DFT results

[r2SCAN+rVV10] BiAlRuTe5 (Pnma): D_calc = 6.91 g/cm³, energy relative to competing phases = 148 meV atom⁻¹, atomization energy per atom = 3.44 eV/atom
[r2SCAN] Fe₈Hf₃Ta (#156), (101̄1) surface plane: surface energy per unit area = 2.72 J m-2
[r2SCAN] B₈NTi₅ (#166): net magnetic moment μ = 0.00 μ_B/atom
[r2SCAN] CaOTeZn (#186): D_calc = 4.83 g/cm³, energy relative to competing phases = 115 meV atom⁻¹, atomization energy per atom = 3.95 eV/atom
[r2SCAN] SrTiO (C2/m): maximum magnetic moment on an individual atom = 0.39 μ_B, Js = 0.02 T, modulus of the electron spin polarization P(EF) = 0.00 %
[r2SCAN+rVV10] P₂SZn₄ (#137), (101) surface plane: surface energy per unit area = 0.79 J m-2
[r2SCAN] C₃Mn₃V₂ (#12), (112) surface plane: surface energy per unit area = 1.55 J m-2
[r2SCAN+rVV10] GeSe3 (P43): V/N = 26.4 Å³/atom
[r2SCAN] Hf₃O₈Pb (#111): enthalpy of formation = -3.03 eV/atom
[r2SCAN] Hf₂Nb₂O₁₃Sn₄ (#1): V/N = 14.8 Å³/atom
[r2SCAN] FeMn₂Ru (#139), (111) surface plane: work function Φ = 4.29 eV
[r2SCAN] Sc7Si3 (Pnma): D_calc = 3.11 g/cm³, energy relative to competing phases = 70 meV atom⁻¹, atomization energy per atom = 4.80 eV/atom, density of states at the Fermi level = 0.61 per eV per atom